DFT results

[ωB97X-D3(BJ)] gaseous BHFCl⁻, doublet, anion of: chlorofluoroborane (remark: the ion is at best metastable): Hirshfeld spin density on F = 0.08, Hirshfeld spin density on Cl = 0.11
[ωB97X-D3(BJ)] gaseous CFClBrI⁺, doublet, cation of: bromochlorofluoroiodomethane: Hirshfeld spin density on F = 0.00, Hirshfeld spin density on Cl = 0.00, Hirshfeld spin density on Br = 0.33, Hirshfeld spin density on I = 0.65
[ωB97X-D3(BJ)] gaseous SiFCl2I⁺, doublet, cation of: dichlorofluoroiodosilane: Hirshfeld spin density on F = 0.00, minimum Hirshfeld spin population on any Cl atom = 0.01, maximum Hirshfeld net spin (α − β) at any one chlorine centre = 0.05, Hirshfeld spin density on I = 0.93
[ωB97X-D3(BJ)] gaseous CFClBrI⁻, doublet, anion of: bromochlorofluoroiodomethane: Hirshfeld spin density on F = 0.04, Hirshfeld spin density on Cl = 0.07, Hirshfeld spin density on Br = 0.09, Hirshfeld spin density on I = 0.41